Simulation summary

hydrogen-passivated Si(100)-2×1 surface with one H bonded to each dimer Si atom, reaction Si-H* + SiHCl3 → Si-Cl* + SiH2Cl2 (ligand's swap with surface hydrogen), slab area 1.18 nm² per cell by transition-state theory on r2SCAN+rVV10 (remark: not checked against measurements) -> decadic logarithm of the rate of passage over the barrier (s⁻¹ per empty site) starting from gas at 1 Torr and 100 °C -16.6, decadic logarithm of the rate of passage over the barrier (s⁻¹ per empty site) starting from gas at 1 Torr and 200 °C -12.8, decadic logarithm of the rate of passage over the barrier (s⁻¹ per empty site) starting from gas at 1 Torr and 300 °C -10.3, decadic logarithm of the rate of passage over the barrier (s⁻¹ per empty site) starting from gas at 1 Torr and 400 °C -8.5, log10 k for the surface reaction of the adsorbed reactant (k in s⁻¹, 100 °C) -8.8, log10 k for the surface reaction of the adsorbed reactant (k in s⁻¹, 200 °C) -4.2
α-cristobalite SiO2(101) with 4.9 single silanols per nm², reaction O-SiMe3* + SiCl4 → O-SiCl3* + SiMe3Cl (inhibitor's displacement; following O-H* + SiMe3(NMe2) → O-SiMe3* + HNMe2; the grafted Si is bonded to one O of the surface), 1.63 nm² cell by transition-state theory on HSE06-D3(BJ)//r2SCAN+rVV10 (remark: not checked against measurements) -> decadic logarithm of the rate per available site in 1/s, from the gas phase over the barrier, at 1 Torr and 100 °C -34.0, decadic logarithm of the rate per available site in 1/s, from the gas phase over the barrier, at 1 Torr and 200 °C -27.0, decadic logarithm of the rate per available site in 1/s, from the gas phase over the barrier, at 1 Torr and 300 °C -22.4, decadic logarithm of the rate per available site in 1/s, from the gas phase over the barrier, at 1 Torr and 400 °C -19.1, log10 k (s⁻¹) for barrier crossing from the adsorbed state, 100 °C -29.4, log10 k (s⁻¹) for barrier crossing from the adsorbed state, 200 °C -21.1